Computed values

Task: estimate the LDA result for YAgS2 in P3m1 (remark: doubtful: it includes the strain energy of another functional's geometry).
Answer: formation energy per atom -1.41 eV atom⁻¹

Q: What does RPA@r2SCAN give for Ta2NiAu in P4mm?
A: The formation energy per atom is -0.14 eV atom⁻¹.

Q: What does AM05 give for LaInSe2 in Pmn21?
A: The formation energy per atom is -1.34 eV atom⁻¹.

Task: estimate the optB86b-vdW result for La2AlPtGe2 in Pc (remark: doubtful: it includes the strain energy of another functional's geometry).
Answer: formation energy per atom -0.91 eV atom⁻¹

Task: estimate the PBEsol result for CuAl2-type Ta2Ni in I4/mcm.
Answer: formation energy per atom -0.25 eV atom⁻¹

Q: What does WC give for CoCu2In2 in P3m1 (remark: doubtful: it includes the strain energy of another functional's geometry)?
A: The formation energy per atom is 0.11 eV atom⁻¹.

Task: estimate the PET-MAD-S 1.6 (machine-learned potential) result for Ga2NP in P3m1.
Answer: formation energy per atom -0.33 eV atom⁻¹

Task: estimate the r2SCAN+D3(BJ) result for Ba2Sr4ZrO8 in I4/mmm.
Answer: formation energy per atom -3.12 eV atom⁻¹

Q: What does PBEsol give for Sr2AlNbO6 in I4/m?
A: The formation energy per atom is -3.10 eV atom⁻¹.

Task: estimate the PET-OMat-S (machine-learned potential) result for PtRhAl2 in I4/mmm.
Answer: formation energy per atom -1.01 eV atom⁻¹

Task: estimate the LAK result for IrGe2 in I4/mcm.
Answer: formation energy per atom -0.05 eV atom⁻¹

Q: What does r²SCAN give for RbTlI2 in R3m?
A: The formation energy per atom is -1.34 eV atom⁻¹.

Q: What does PBEsol give for Al2CO in P-4m2?
A: The formation energy per atom is -1.25 eV atom⁻¹.

Q: What does mBEEF give for SrAuAg in P-6m2 (remark: doubtful: it includes the strain energy of another functional's geometry)?
A: The formation energy per atom is -0.64 eV atom⁻¹.

Q: What does SevenNet-0 (machine-learned potential) give for LuRu2P2 in I4/mmm?
A: The formation energy per atom is -1.03 eV atom⁻¹.

Q: What does r2SCAN+D3(BJ) give for AuZrPO5 in C2/c (remark: doubtful: it includes the strain energy of another functional's geometry)?
A: The formation energy per atom is -2.36 eV atom⁻¹.